[r²SCAN] N3YZr2 [P4/mmm]: density = 6.76 g/cm³, energy above competing phases = 46 meV/atom, cohesive energy = 6.90 eV/atom, states at Fermi level = 0.27 per eV per atom
[r²SCAN] CdS4SiZn [I-4]: density = 3.66 g/cm³, energy above competing phases = 18 meV/atom, cohesive energy = 3.53 eV/atom
[r²SCAN, of the electrons alone, at long wavelengths] KTlRe2O8 [P-1]: birefringence = 0.008, refractive index = 1.764
[r²SCAN] BeO9Si4 [Cccm], (010) facet: ionization energy = 8.11 eV